Calculated properties

Q: What does r2SCAN give for Cu₃ZnGe in P1̄, No. 2?
A: The plasma frequency is 5.52 eV, the RMS Fermi velocity is 8.15 ×10⁵ m/s, the ρλ is 14.0 ×10⁻¹⁶ Ω m², the lowest Drude plasma frequency is 4.67 eV, the largest principal plasma frequency is 6.15 eV and the product of bulk resistivity and mean free path (ρ0λ) along the optimal axis is 11.5 ×10⁻¹⁶ Ω m².

Task: estimate the r2SCAN result for Mg₂RhAg in Fm3̄m, No. 225.
Answer: heat of formation -0.4 eV/atom